A (0001)-oriented surface of BaCsSb [No. 194] was studied in r2SCAN, where its surface energy σ equals 0.23 J/m².
Within r²SCAN+U, a (013)-oriented surface of CrFeO3 [No. 33] (remark: may be polar) is found to have a surface energy σ of 1.45 J/m².
A (511)-oriented surface of SO2Cl2 [No. 43] was studied in r²SCAN+rVV10, where its surface energy σ equals 0.12 J/m².
A (001)-oriented surface of BiY4CaSe4 [No. 87] was studied in r²SCAN+rVV10, where its surface energy σ equals 0.58 J/m².